Simulation summary

crystal  space group  case  method  electron work function [eV]
V3Ni2  #139  (001) face, 9.5 Å film  PBEsol  5.2
MgLaCu2Ga2  #164  (10-10) face, 11.0 Å film  SG4  4.1
HfCoAl2  -  (001) thin film, about 13 Å thick (on the ordered crystal's own axes), with Sn for the outermost Al  PBEsol  4.4
LaZnSi  #119  (100) face, 6.3 Å film  HISS+SOC  3.4